crystal	case	functional	remark	result
electron-induced dipolar dissociation of gaseous TaH3 into H⁻ and TaH2⁺	-	B2GP-PLYP-D3(BJ)//ωB97X-D3(BJ)	not checked against measurements	thermochemical threshold Eth(0 K) 9.94 eV
a-InGaZnO4 (low density, 4.75 g/cc)	O atom (bonded to 2 Ga and 1 Zn; 2.79 Å from the defect) at an O vacancy holding two H (charge 0; as two H on metals; the missing O was bonded to 2 In and 1 Ga; nearest metals Ga at 1.7 Å, In at 2.0 Å, In at 2.4 Å, Ga at 3.3 Å and Zn at 3.8 Å)	r2SCAN	not checked against measurements; a learned potential made the glass; with the core hole its sign may differ	O 1s binding energy shift in the initial-state approximation, relative to the O mean in the pristine film -0.09 eV; O 1s BE shift (initial state only, same atom, defective minus pristine) 0.05 eV